First-principles data

With HSE, we obtain for a (100)-oriented tetragonal SrScSb surface (space group P4/nmm, no. 129) (4.5 Å film) an ionization potential of 2.92 eV.
With r²SCAN, we obtain for monoclinic AgInSeO5 (space group C2/c, no. 15) a lattice constant a of 7.290 Å, a lattice constant b of 9.242 Å and a lattice constant c of 7.349 Å.
Calculations on tetragonal MgCd3Sc6Ag2 (space group I4mm, no. 107) with GGA-PBEsol yield a formation energy of -0.27 eV per atom.
With HSE, we obtain for a (11-20)-oriented rhombohedral Ru2PtNiAl4 surface (space group R-3m, no. 166) (10.5 Å film) (remark: doubtful) a density of states within about 0.2 eV of the Fermi level of 0.245 states/eV per atom.
With HISS, we obtain for Cd2Si2AsP3 (space group C2) a hole mass (harmonic mean over directions) of 0.283 m_e.
Calculations on N at the S position (N_{S}) (site 5 of 6) in trigonal Cd3HgZn2S6 (space group P3m1, no. 156) (1 in 18) with WC (remark: doubtful: it includes the strain energy of another functional's geometry) yield a substitution energy of 3.15 eV.
Calculations on monoclinic Ta5Co (space group C2/m, no. 12) with EAM (force field) (remark: without LO-TO splitting) yield a highest zone-center phonon frequency of 193 cm⁻¹.
With rev-vdW-DF2, we obtain for rhombohedral ScSbSe3 (space group R3m, no. 160) (remark: doubtful) a mean electron effective mass of 0.76 electron masses.
Calculations on a neutral Te vacancy (V_{Te}) (site 2 of 2) in triclinic Y6Si2SbTe3 (space group P-1, no. 2) (36-atom cell, from the pure elements) with r²SCAN yield a formation energy of 4.34 eV.
Calculations on monoclinic Ga3AlP2NAs (space group Pm, no. 6) with GGA-PBEsol yield a shear modulus (Hill average) of 49.49 GPa, a Young's modulus (Hill average) of 125.7 GPa, an energy of mixing from Ga3AlP3As and Ga3AlN3As in the Pm structure of 104.0 meV/atom, a Poisson's ratio (Hill average) of 0.270, a Vickers hardness (empirical estimate) of 7.472 GPa and a longitudinal speed of sound in a polycrystal of 5.979 km/s.
With r2SCAN+SOC, we obtain for the (100) surface of YTe2 (space group P4/nmm) (6.6 Å film) (remark: doubtful: it includes the strain energy of another functional's geometry) a surface energy of 0.60 J/m².
Calculations on a (0001)-oriented hexagonal Rh3Pt surface (space group P63/mmc, no. 194) (4.4 Å film) with TASK yield a work function of 4.92 eV.